1. RuAgP (space group F-43m): PBEsol calculated bandgap energy 0.00 eV
2. V4N (space group Pm-3m), -0.5% (110) biaxial strain: HSE06 DOS within ~0.2 eV of E_F 0.582 states/eV per atom, E(ε) − E(0) -6.034 meV per atom, half-trace of the in-plane stress tensor (compression negative) 7.802 GPa
3. MoPt5Cu4 (space group P4/mmm), +2% biaxial strain parallel to (001), zero out-of-plane strain: r2SCAN DOS within ~0.2 eV of E_F 0.728 states/eV per atom, E(ε) − E(0) 15.87 meV per atom, half-trace of the in-plane stress tensor (compression negative) 8.834 GPa
4. Cd5HgSe4Te2 (space group P3m1): r2SCAN Hill-averaged shear modulus G_H 14.09 GPa, E_Hill 38.42 GPa, single-crystal elastic constant C11 66.93 GPa, single-crystal elastic constant C12 39.70 GPa, single-crystal elastic constant C13 32.93 GPa, single-crystal elastic constant C33 76.53 GPa
5. 1T-HfSe2 (space group P-3m1), +3% uniaxial strain along [0001]: vdW-DF2 effective mass of electrons 0.56 m₀
6. Mg4CdZnS6 (space group P2/m), under an applied pressure of 2 GPa: DD-RSH-CAM calculated bandgap energy 3.02 eV
7. ZrV2Te4 (space group C2/m), on the lattice of TiV2Te4: PBEsol+DMFT largest long-lived d-shell local moment in the paramagnetic state 1.965 μ_B, largest instantaneous d-shell moment m_inst 2.554 μ_B
8. Sr5CaO6 (space group C2/m): r2SCAN mean atomic volume 16.7 Å³ per atom
9. lime (CaO), -2.4% strain applied along the [110] axis: HSE06+BSE binding energy of the first direct exciton 0.469 eV, excitation energy of the lowest-lying bright excitonic state 5.141 eV, 589 nm refractive index with excitonic contributions included 2.018; vs experimental value: unstrained CaO (Fm-3m): refractive index = 1.83 (at 589.3 nm, 293 K)
10. AuGaCl4 (space group I-4): r2SCAN mean atomic volume 27.7 Å³ per atom
11. Ba3Ga4Ge2 (space group C2/m), +1.5% (001) biaxial strain: r²SCAN+D3(BJ) DOS within ~0.2 eV of E_F 0.382 states/eV per atom
12. ZnPd2In (space group P63/mmc): GAM mean atomic volume 18.6 Å³ per atom